Calculated properties

## rhombohedral NbSi2Ta (space group R-3m)
PET-OMAD-S (machine-learned potential) results
V/N: 16.6 Å^3/atom

## PdS4Se2V2, two-dimensional crystal, at the lattice parameters of PdTa2S4Se2
GGA-PBE results
calculated bandgap energy: 0.00 eV

## tetragonal Ni6PbSb (space group P4/mmm)
MACE-MPA-0 (machine-learned potential) results
K0: 153 GPa

## hexagonal CaMg4Sr (space group P6_3mc), -4.5% (0001) biaxial strain
GGA-PBEsol results
lattice strain Δd/d0 of the (0001) planes: 3.703 %

## trigonal GaGe2S5Sc (space group P3m1)
rVV10 results
ΔHf: -0.88 eV/atom

## tetragonal NbAs (niobium monoarsenide) (space group I4_1md), -3% (100) biaxial strain
PET-OMat-S (machine-learned potential) results
energy difference ΔE with respect to the unstrained lattice: 24.04 meV per atom
mean in-plane stress σ∥ (positive = tensile): -7.618 GPa

## rhombohedral BrLuPSn (space group R3m), +1.5% [0001] uniaxial strain
LDA results
electronic density of states near the Fermi level (within about 0.2 eV): 0.621 states/eV per atom
⟨vF⟩: 2.336 10⁵ m/s

## IrRhNiAl3 (space group P4mm)
LDA results
ΔHf: -0.89 eV/atom